ScZrBi [I4/mmm] by r²SCAN -> C$_{11}$ 107 GPa, C$_{12}$ 67.7 GPa, C$_{13}$ 53.9 GPa, C$_{33}$ 157 GPa, C$_{44}$ 34.8 GPa, C$_{66}$ 51.0 GPa